Crystal  Space group  Case  Theory  Remark  Result
YScPd  P31m  neutral antisite scandium on the yttrium sublattice (Sc_Y), 27-atom supercell  r²SCAN  -  average DOS within approximately ±0.4 eV of the Fermi level 1.005 states/eV per atom
Ca3Ga2Ge4  C2/m  -  r²SCAN  -  ΔE_f -0.55 eV/atom
Cs2NpBr6  Fm-3m  -  PBEsol+SOC  -  largest on-site spin moment 2.811 μ_B; maximum on-site orbital magnetic moment (absolute value) 3.894 μ_B
Sn2PtSe6  P-31m  sheet, 1 layer  vdW-DF2  doubtful: it includes the strain energy of another functional's geometry  ΔE_f -0.15 eV/atom
SrCa3Cu4  P3m1  -  HSE06  -  average DOS within approximately ±0.4 eV of the Fermi level 0.521 states/eV per atom
Fe4PdNi7  P-1  (001) surface plane, t_film = 18.4 Å  r²SCAN  -  theoretical bandgap 0.00 eV
ScZrBi  I4/mmm  tantalum dopant on a zirconium site (Ta_Zr), 1 out of 10  PBEsol  -  substitution energy E_sub 0.91 eV
stannite-type Cu2HgGeS4  -  selenium dopant on a sulfur site (Se_S), 1 out of 16  PET-MAD-S 1.6+D3(BJ) (machine-learned potential)  -  substitution energy E_sub 0.36 eV
In6AsP5  P31m  -  HSE06  -  theoretical bandgap 1.29 eV
Ti3Fe5RuSi3  Imm2  -  PBEsol  -  S-wave velocity of the polycrystalline material 4.548 km s⁻¹; Θ_D (elastic) 665.9 K
YTa3N6  P21/m  P substituting for N (site 6 of 6), 1 in 24  TASK  -  theoretical maximum bandgap in the neighbourhood of the Fermi energy 0.865 eV; theoretical E_gap (HOMO-LUMO) 0.865 eV
Sc3In2Al3N8  P2/m  tin dopant on an aluminum site (Sn_Al) (site 1 of 2), 1 out of 6  PBEsol  -  theoretical maximum bandgap in the neighbourhood of the Fermi energy 1.671 eV; theoretical E_gap (HOMO-LUMO) 0.000 eV
Mn2Ga2Se5  P-3m1  sheet, 1 layer  r2SCAN+SOC  not the ground state  average DOS within approximately ±0.2 eV of the Fermi level 0.047 states/eV per atom; largest on-site spin moment 4.438 μ_B; maximum on-site orbital magnetic moment (absolute value) 0.008 μ_B
Cu3SbSe4  I-42m  -  HSE06  -  average DOS within approximately ±0.4 eV of the Fermi level 0.051 states/eV per atom
Pd6Zn2B  Fm-3m  -  PBEsol  without LO-TO splitting  ω_max(Γ) 615 1/cm
arsenopyrite-type IrN2  -  erbium-for-iridium substitution, site fraction 1/12  PBEsol  -  total magnetization of the cell 3 μ_B; largest on-site spin moment 2.673 μ_B